{"compound": "LaCu2Ge2(100) surface", "space_group": "I4/mmm, no. 139", "method": "RPBE", "RPBE E_ads(N2, molecular) [eV]": -0.28}
{"compound": "V4AlC3 MAX phase(10-10) surface", "method": "RPBE", "RPBE E_ads(N2, molecular) [eV]": -0.35}
{"compound": "TiNb2C(001) surface", "space_group": "C2/m, no. 12", "method": "RPBE", "RPBE E_ads(N2, molecular) [eV]": -3.46}
{"compound": "FeCo5(131) surface", "space_group": "Cmmm, no. 65", "method": "RPBE", "RPBE E_ads(N2, molecular) [eV]": -0.09}
{"compound": "CePd2In(10-13) surface", "space_group": "P63/mmc, no. 194", "method": "RPBE", "RPBE E_ads(N2, molecular) [eV]": -0.50}